DFT results

With PBEsol ΔSCF on r²SCAN+rVV10 geometries, we obtain for a surface Zr atom (bonded to 6 O, and to I of the adsorbate; 1.4 Å below the adsorbate-free surface's top heavy atom; one of 4 alike) beside reacted TiI4 (split into I3Ti (on O and Zr) and I (on Zr)) on bare monoclinic ZrO2(-111) (coverage 0.75 per nm²) (remark: its lab check passed, but had no case like this; other products may be lower; less sure for a transition metal in a compound) a Zr 3d5/2 core-level shift with respect to the substrate line of 0.02 eV.